Q: What does rev-vdW-DF2 give for the reaction NH3* + I* → NH2* + HI* on Mo(321)?
A: The length of the breaking N-H bond in the transition state is 2.17 Å, the H-I bond length in the transition state (forming bond) is 1.70 Å, the ν_imag of the transition state (magnitude, slab frozen) is 204 1/cm, the q_Bader(ads) at the TS is -0.55 e and the E_ZPE(TS) − E_ZPE(IS) is -0.19 eV.

Q: What does rev-vdW-DF2 give for Ti(NH₂)Cl₄* → Ti(HCl)(NH)Cl₃* on N/Ti-terminated TiN(100)?
A: The length of the breaking N-H bond in the transition state is 2.15 Å, the Cl-H bond length in the transition state (forming bond) is 1.31 Å, the ν_imag of the transition state (magnitude, slab frozen) is 143 1/cm, the q_Bader(ads) at the TS is -1.11 e and the E_ZPE(TS) − E_ZPE(IS) is -0.17 eV.

Task: estimate the rev-vdW-DF2 result for Mo(NH)Br₃* dissociation to MoNBr₃* and H* on the Mo/N termination of β-Mo₂N(001).
Answer: length of the breaking N-H bond in the transition state 1.41 Å, ν_imag of the transition state (magnitude, slab frozen) 1345 1/cm, q_Bader(ads) at the TS -1.31 e and E_ZPE(TS) − E_ZPE(IS) -0.16 eV